Simulation summary

compound, symmetry, system, method, "coherence fraction κC/κL at room temperature (MLIP, BTE) [%]", "relative weight of the four-phonon channel in the scattering of phonons that carry heat, from MLIP-based Boltzmann transport at room temperature [%]", "phonon mean free path at which the normalized cumulative κL reaches 0.5 (BTE with an MLFF, T = 300 K) [nm]", lattice thermal conductivity along the a axis at room temperature from the Boltzmann transport equation with a machine learning interatomic potential [W/(m·K)], "κph,b (300 K, MLIP + BTE) [W/(m·K)]", "c-axis phonon thermal conductivity κph at room temperature (Boltzmann transport equation, MLFF) [W/(m·K)]"
Th9La3Sb13Te3, No. 146, temperature: 300, "Boltzmann equation in PET-MAD, on a structure that the potential relaxed and DFT didn't", 11.59, 4.2, 28.2, 1.25, 1.25, 1.40